orthorhombic YMgScS₄ in Imma | HSE06 hybrid DFT | electronic permittivity: 5.05 | refractive index: 2.25 | birefringence: 0.038 | reflectance below the gap: 0.147 | electronic polarisability: 22.2 Å³ per formula unit
monoclinic CaLaGa₃OS₆ in P2₁ | r2SCAN meta-GGA | electronic permittivity: 5.08 | ionic permittivity: 5.85 | refractive index: 2.25 | birefringence: 0.079 | reflectance below the gap: 0.148 | electronic polarisability: 36.3 Å³ per formula unit
orthorhombic RbVO₂(SO₄) in P2₁2₁2₁ | HSE06 hybrid DFT | electronic permittivity: 2.94 | refractive index: 1.71 | birefringence: 0.127 | reflectance below the gap: 0.069 | electronic polarisability: 12.6 Å³ per formula unit
rhombohedral Mg₂ScTaO₆ in R3 | HSE06 hybrid DFT | electronic permittivity: 3.78 | refractive index: 1.94 | birefringence: 0.028 | reflectance below the gap: 0.103 | electronic polarisability: 12.6 Å³ per formula unit
triclinic CuMgP₂O₇ in P1̄ | HSE06 hybrid DFT | electronic permittivity: 2.87 | refractive index: 1.69 | birefringence: 0.084 | reflectance below the gap: 0.066 | electronic polarisability: 10.8 Å³ per formula unit
hexagonal Na₃Sr₃GaP₄ in P6₃mc | r2SCAN and r2SCAN+rVV10 | electronic permittivity: 6.64 | ionic permittivity: 7.32 | refractive index: 2.58 | birefringence: 0.109 | reflectance below the gap: 0.194 | electronic polarisability: 43.2 Å³ per formula unit
rhombohedral Mn₂InCr₃Se₈ in R3̄m | HSE06 hybrid DFT | electronic permittivity: 8.50 | refractive index: 2.92 | birefringence: 0.075 | reflectance below the gap: 0.239 | electronic polarisability: 53.9 Å³ per formula unit
monoclinic HfV₂O₆ in Cm | HSE06 hybrid DFT | electronic permittivity: 5.09 | refractive index: 2.26 | birefringence: 0.151 | reflectance below the gap: 0.149 | electronic polarisability: 13.9 Å³ per formula unit
Hg3Te2Br2 in I213 | r2SCAN and r2SCAN+rVV10 | electronic permittivity: 6.80 | ionic permittivity: 11.6 | refractive index: 2.61 | birefringence: 0.000 | reflectance below the gap: 0.199 | electronic polarisability: 34.5 Å³ per formula unit
monoclinic VF₃·2H₂O in P2₁/c | HSE06 hybrid DFT | electronic permittivity: 2.30 | refractive index: 1.52 | birefringence: 0.052 | reflectance below the gap: 0.042 | electronic polarisability: 6.49 Å³ per formula unit
AgGaP2S6 in C2 | r2SCAN and r2SCAN+rVV10 | electronic permittivity: 6.57 | ionic permittivity: 5.90 | refractive index: 2.56 | birefringence: 0.630 | reflectance below the gap: 0.192 | electronic polarisability: 31.9 Å³ per formula unit
monoclinic Zn₂P₂S₇ in C2 | HSE06 hybrid DFT | electronic permittivity: 5.02 | refractive index: 2.24 | birefringence: 0.123 | reflectance below the gap: 0.147 | electronic polarisability: 32.6 Å³ per formula unit
tetragonal ZnGaAlS₄ in I4̄ | r2SCAN meta-GGA | electronic permittivity: 5.10 | ionic permittivity: 2.87 | refractive index: 2.26 | birefringence: 0.024 | reflectance below the gap: 0.149 | electronic polarisability: 20.2 Å³ per formula unit
monoclinic MgZn₃S₄ in Pm | r2SCAN meta-GGA | electronic permittivity: 4.94 | ionic permittivity: 3.02 | refractive index: 2.22 | birefringence: 0.018 | reflectance below the gap: 0.144 | electronic polarisability: 22.1 Å³ per formula unit
monoclinic C₂H₆N₄NaO₄P in C2/c | HSE06 hybrid DFT | electronic permittivity: 2.44 | refractive index: 1.56 | birefringence: 0.079 | reflectance below the gap: 0.048 | electronic polarisability: 13.1 Å³ per formula unit
tetragonal KNaEuNbO₅ in P4/nmm | r2SCAN and HSE06 | electronic permittivity: 3.32 | ionic permittivity: 9.83 | refractive index: 1.82 | birefringence: 0.064 | reflectance below the gap: 0.085 | electronic polarisability: 13.8 Å³ per formula unit